First-principles data

1. Mo(110) bearing 3.6 terrace I per nm², etch step *MoI + *I → MoI2(g) (the Mo is an adatom, and takes I from the terrace), lateral cell area of 1.12 nm²: RPBE//r2SCAN+rVV10 (remark: not checked against measurements; other bonds change too; the open-shell product is less sure) maximum energy climb along the path through desorption, from any state to a later one 4.40 eV
2. In2O3 (Ia-3) with Al on 6.25% of the In sites (1.9×10²¹ cm⁻³), periodic array of neutral dopants, site beside 6 O, at the undoped r2SCAN lattice, site symmetry -3, no spin-orbit coupling: TASK on r2SCAN geometries (remark: not checked against measurements; another form is close in energy, and other methods may prefer it) doping-induced shift of the lowest sublevel of the split valence band edge -0.270 eV, spectral weight (SW) of the lowest of the levels split from the top of the valence band 7 %, change in energy with doping of the next-to-lowest level arising from valence band edge splitting -0.056 eV, spectral weight of the second-lowest VBM-derived level 9 %, shift on doping of the third-lowest level into which the valence band edge splits 0.083 eV, spectral weight of the third-lowest level into which the valence band edge splits 73 %
3. a bilayer of PtSSe (S-Pt-Se from the bottom) on H-MoTe2 in AbA BcA stacking, sites lettered from the bottom, anions in capitals, strained to a common lattice: HSE06 on r2SCAN+rVV10 geometries (remark: not checked against measurements) theoretical bandgap 0.97 eV
4. BCl3 adsorbed on α-quartz SiO2(0001) with 9.7 geminal silanols per nm², coverage 0.70 per nm², intact: HSE06-D3//r2SCAN+rVV10 (remark: the same calculation in r2SCAN+rVV10 missed its lab check) energy of adsorption, negative when adsorption is favorable -0.71 eV
5. Ge(100)-(2×1) with H-Ge-Ge-H surface dimers, reaction Ge-H* + SiMe3(NMe2) → Ge-NMe2* + SiHMe3 (ligand's swap with surface hydrogen), 1.28 nm² slab cell: RPBE//r2SCAN+rVV10 (remark: not checked against measurements) ΔE‡ (from the adsorbed state) 2.10 eV, energy of the transition state above the separated reactants 2.41 eV, barrier for the back reaction of the adsorbed products 1.55 eV, overall barrier height, largest energy difference between any state and a later, higher one, counting desorption 2.41 eV
6. bare Si(100), with buckled dimers (p(2×2)), surface Si atom (bonded to 3 Si, and to O of the adsorbate; 0.5 Å below the adsorbate-free surface's top heavy atom) beside intact adsorbed W(CO)6, coverage 0.85 per nm²: r2SCAN+rVV10 (remark: at best metastable, as a reacted form is lower) smallest bonded Si–Si distance 2.33 Å, upper end of the Si–Si bond-length range 2.35 Å, Si(surface)-O(adsorbate) bond distance 1.83 Å
7. gaseous CF2Cl, name: chlorodifluoromethyl radical: ωB97M-V//ωB97X-D3(BJ) (remark: not checked against measurements) vertical ionisation energy (VIE) 9.90 eV, vertical first electron affinity 0.62 eV, anion vertical electron detachment energy (VEDE) 3.59 eV
8. gaseous Si(nPr)(OMe)⁻, doublet, anion of: methoxo(propyl)silicon: ωB97X-D3(BJ) zero-point energy 3.667 eV
9. gas-phase reaction RuO4 + SiH(OSiH3)3 → RuO2(OSi(OSiH3)3)(OH), second reactant: a molecular model of a hydride; surface modeled: silica: transition-state theory with Eckart tunneling on r2SCAN-D4//ωB97X-D3(BJ) (remark: not checked against measurements) log₁₀ of the second-order rate constant (cm³ molecule⁻¹ s⁻¹) in the infinite-pressure limit at 100 °C -17.4, log₁₀ of the second-order rate constant (cm³ molecule⁻¹ s⁻¹) in the infinite-pressure limit at 200 °C -16.7, log₁₀ of the second-order rate constant (cm³ molecule⁻¹ s⁻¹) in the infinite-pressure limit at 300 °C -16.2, log₁₀ of the second-order rate constant (cm³ molecule⁻¹ s⁻¹) in the infinite-pressure limit at 400 °C -15.9
10. fluorinated monoclinic HfO<sub>2</sub>(-111) surface (18.3 F/nm²), C atom (bonded to 3 H and N; one of 8 alike) of intact adsorbed Hf(NMe2)4, surface concentration Γ = 0.76 nm⁻²: r2SCAN+rVV10 (remark: the surface is metastable, as it has a lower form; a bond of the surface opens) C-H bond distance 1.09 Å, C-N bond distance 1.48 Å, vertical position with respect to the top non-H surface atom prior to adsorption 1.8 Å
11. Al at the [1-100](11-22) STGB in hcp Ru (tilt axis [1-100], boundary plane (11-22)), one impurity atom per 0.95 nm²: r²SCAN (remark: only its sign was checked against measurements; the host has moments that may be an artifact) effect of solute on work of separation, per solute atom, Rice-Wang (positive = cohesion-enhancing, negative = embrittling), ground-state solute site on either fracture surface -0.89 eV, solute-induced change in work of separation, with the solute at its most stable site on either fracture surface -0.15 J/m2
12. silicon dangling bond back-bonded to three silicon atoms near the interface of HfO<sub>2</sub> with Si(001), 0.6 Å into the Si from interface 1, the upper (001) face of Si against HfO2, total charge +1, reaction: among the atoms of Si-H + H on an anion, a step that breaks Si-H and O-H and forms Si-H and O-H: HSE06 (remark: one path at one site in one model; the end differs between HSE06 and r2SCAN; this method missed its lab check) energy of the reaction end point, taking the isolated charge-neutral dangling bond plus H<sub>2</sub>(g) plus a hole at the silicon VBM as zero -1.42 eV
13. gas-phase ion-pair formation e⁻ + ZnH(SiMe3) → ZnH⁻ + SiMe3⁺ + e⁻: B2GP-PLYP-D3(BJ)//ωB97X-D3(BJ) (remark: not checked against measurements) 0 K thermochemical limit for the reaction 8.29 eV
14. the reaction CH3NCH2* → CH2NCH2* + H* on Si-terminated tetragonal MoSi2(112): harmonic transition-state theory on RPBE//rev-vdW-DF2 200 °C forward rate constant, log10(k/s⁻¹) 6.7, 300 °C forward rate constant, log10(k/s⁻¹) 7.8, 400 °C forward rate constant, log10(k/s⁻¹) 8.5, log10 k<sub>b</sub> (s⁻¹ per site, unit coverages) at 300 °C 4.1, log10 of the reactive sticking probability at 300 °C -3.3
15. BH<sub>3</sub>* → BH<sub>2</sub>* + H* on Ir(111) precovered with 7.8 F/nm², simulation cell of 1.03 nm² in the surface plane: r2SCAN+rVV10//rev-vdW-DF2 (remark: the same calculation in rev-vdW-DF2 missed its lab check on clean surfaces' barriers; no saddle was found on the path; the clean surface's value is doubtful) coverage-induced shift of the proposed path's energy maximum (vs. clean surface, gas-phase reference) 0.15 eV
16. Cl atom transfer from adsorbed SiCl<sub>4</sub> to the Si-terminated (112) surface of tetragonal WSi<sub>2</sub>, leaving SiCl<sub>3</sub>*: r2SCAN+rVV10//rev-vdW-DF2 (remark: the same calculation in rev-vdW-DF2 missed its lab check; the saddle is mainly another motion than the bond's breaking) activation energy (E<sub>a</sub>) relative to the adsorbed reactant state 0.55 eV, apparent activation barrier, referenced to the gas-phase reactant 0.12 eV
17. pristine Cu(111), ordered monolayer of the phosphonic acid C11H25O3P (R-PO(OH)2 → RPO3H* + ½ H2, R = undecyl), grafting density 5.21 molecules/nm², 2 per simulation cell: rev-vdW-DF2 (remark: this kind of calculation missed its lab check; such tilts were far too large) mean θ<sub>tilt</sub> (tail axis to surface normal) 30 deg
18. amorphous InGaZnO4 (cooled at 3 K/ps), O atom (bonded to 2 In, 1 Ga and 1 Zn; 3.26 Å from the defect) at an O vacancy holding one H (charge -1; as H on metal; the missing O was bonded to 1 Ga and 2 Zn; nearest metals Ga at 1.8 Å, Zn at 2.0 Å, Zn at 2.7 Å, Ga at 3.0 Å and Ga at 3.3 Å): r²SCAN (remark: not checked against measurements; a learned potential made the glass; metals trap two of the electrons, and in HSE06 such forms are almost never as stable as charge +1; includes a lasting rearrangement of the glass; without the cell's charged background, about 0.2 eV higher per unit of positive charge; with the core hole its sign may differ) O 1s binding energy shift in the initial-state approximation, relative to the O mean in the pristine film 0.31 eV, initial-state chemical shift of the O 1s XPS binding energy from the same atom's defect-free value -0.16 eV
19. amorphous In-Ga-Zn-O (In:Ga:Zn = 2:1:1), Zn atom (bonded to 4 O; 3.10 Å from the defect) at interstitial H (charge -1; as H on metal; nearest metals In at 1.8 Å, In at 2.3 Å, Zn at 2.4 Å, Zn at 3.0 Å and Zn at 3.1 Å): HSE06 on r2SCAN geometries (remark: such values missed their lab check; a learned potential made the glass; usually not the lowest form at this charge) QCC C_Q for Zn-67 21.0 MHz
20. H<sub>3</sub>PO<sub>4</sub>-induced Si–O bond scission in Si(OSiH<sub>3</sub>)<sub>2</sub>(CH<sub>3</sub>)–OSiH<sub>3</sub> (low-k OSG cluster model) in water, 3 additional explicit water molecules, 1 M etchant, direct pathway without an adduct, not the lowest path found: ωB97M-V/SMD//B3LYP-D4 (remark: this method missed its lab check) overall free-energy barrier ΔG‡ (25 °C, largest climb from the reactants or any earlier minimum) 94.3 kJ mol⁻¹
21. loss of one H atom from adsorbed CH<sub>3</sub>NC(CH<sub>3</sub>)NCH to the Al/Co-terminated CoAl(110) surface, leaving CH<sub>2</sub>NC(CH<sub>3</sub>)NCH* and H*: optB88-vdW//rev-vdW-DF2 (remark: not checked against measurements) ΔE of reaction with adsorbates at infinite separation -0.03 eV
22. the CsCl-type RhAl(110) / 8 O atoms per nm² / CsCl-type RhAl(110) junction, listed from the bottom up, close-packed rows parallel: r²SCAN (remark: an idealized interface; a lower structure may exist) average Bader charge of O atoms in the interlayer -1.57 e, d<sub>min</sub>(O-Al) 1.80 Å, d<sub>min</sub>(O-Rh) 2.10 Å
23. the transition state in the aqueous cleavage of the Si-N bond of Si(NH2)3-NH2 (a cluster model of silicon nitride) by HCl, 3 further explicit waters, etchant at 1 mol/L, its parts already together, direct path with no adduct; at this point: Si-Cl forms and Si-N breaks: ωB97M-V/SMD//B3LYP-D4 Si-N Wiberg bond order (bond to the leaving group) 0.10, IAO-derived charge of the silicon center 1.63 e, IAO atomic charge on the departing N atom -0.84 e, Wiberg bond order of the Si–Cl bond being formed 0.72
24. antiferrodistortive strontium titanium trioxide, copper replacing titanium, charge -2, spin 1/2, about C1 symmetry, nucleus: O with 1 Ti at 1.80 Å, 1 Cu at 2.07 Å and 4 Sr at 2.60 to 2.87 Å, 2.07 Å from the atom with the most spin: DD-PBE0 on HSE06 geometries (remark: some of the distortion may be the host's own) isotropic part of the ¹⁷O hyperfine tensor -22.1 MHz, ¹⁷O anisotropic hfi parameter (A∥ − a)/2 -5.46 MHz, oxygen-17 quadrupole coupling constant (QCC) -0.86 MHz, net spin within the atom's Voronoi cell 0.027 electrons
25. Ca<sub>2</sub>Pd<sub>2</sub>In [C2/c], crystal structure from r²SCAN, cell edges b, c, a in order of increasing length: PBEsol + Boltzmann transport with a constant mean free path (remark: not checked against measurements) Δρ<sub>⊥</sub>/ρ<sub>0</sub> (orbital, averaged over three axes, Bλ = 100 T·nm) 3.3 %, Δρ<sub>⊥</sub>/ρ<sub>0</sub> (orbital, averaged over three axes, Bλ = 1000 T·nm) 58 %, orbital Δρ/ρ (B ∥ I, three-axis average, Bℓ = 100 T nm) 1.8 %, orbital Δρ/ρ (B ∥ I, three-axis average, Bℓ = 1000 T nm) 31 %
26. Zr-doped Sr<sub>4</sub>Ti<sub>3</sub>O<sub>10</sub> (Ruddlesden-Popper phase, 1 Ti replaced per 2 formula units), C2/m symmetry, under stress-free conditions: r2SCAN+rVV10 (remark: not checked against measurements) fraction of O character at the top of the valence band 0.98, fractional contribution of titanium to the conduction band edge 0.95
27. amorphous indium gallium oxide (1:5 In:Ga) with one O replaced by N, charge -1, as a nitride ion, with N bonded to Ga at 1.89 Å, Ga at 1.91 Å, Ga at 2.17 Å, In at 2.18 Å: r²SCAN (remark: a learned potential made the glass) largest harmonic vibrational wavenumber with only the defect atoms free to move 678 cm^-1, net charge on that N (Bader partitioning) -1.59 e
28. Si-O cleavage by aqueous HO<sub>2</sub>⁻ (O-O bond preserved) in a Si(OSiH<sub>3</sub>)<sub>3</sub>-OH cluster representing SiO<sub>2</sub>, explicit solvation by 3 further H2O, 1 mol dm⁻³ etchant, by an associative mechanism: ωB97M-V/C-PCM//B3LYP-D4 (remark: this method missed its lab check; the change with temperature is unreliable) per-bond log10 TST rate (rate in s⁻¹) for 1 M etchant at T = 80 °C 2.0
29. electron-impact ion-pair formation from gas-phase Ru(O<sub>2</sub>CH) giving Ru⁺ + O<sub>2</sub>CH⁻: CCSD(T)//ωB97X-D3(BJ) (remark: not checked against measurements; an atom's spin-orbit lowering may be too small) 0 K thermochemical limit for the reaction 7.50 eV
30. Mn_W–H_ad complex in free-standing monolayer 2H-WSe<sub>2</sub>: rev-vdW-DF2 equilibrium charge state at midgap 0.00 e
31. clean Ge(001)-(2×1) surface, reaction As (adatom) + Ge (top layer) → As (top layer) + Ge (adatom) (an adatom's exchange into the top layer), 2.56 nm² slab cell: transition-state theory on rev-vdW-DF2//r2SCAN+rVV10 (remark: not checked against measurements) lg(k/s⁻¹) at 300 °C 5.2, lg(k/s⁻¹) at 400 °C 6.3, lg(k/s⁻¹) at 500 °C 7.1
32. P substituting for Si at the coincidence interface of C54 TiSi2(001) with Si-terminated 3C-SiC(111), a single solute atom per 0.59 nm², 3:7 in-plane cell ratio, misoriented by 10.7°, SiC strained 1.6%/1%, shortest axis taken as a and longest as c: PBEsol (remark: the same calculation in r2SCAN missed its lab check; an idealized interface, with no sites tried inside the SiC; includes a transfer of charge that parted faces wouldn't have) Rice-Wang strengthening energy per solute atom (positive = strengthening, negative = embrittling), solute remaining on the SiC surface -0.59 eV